First-principles data

Compound & Space group & Case & Method & Remark & Result \\
\hline
AsB$_2$N & P$\bar{4}$m2, tetragonal & (001) biaxial strain, ε = +1.5% & SG4 & without LO-TO splitting & highest optical phonon frequency at Γ 820 cm⁻¹ \\
TaNiGa & F-43m & +2% biaxial strain in the (001) plane & optB88-vdW & - & V/N 16.1 Å³ per atom \\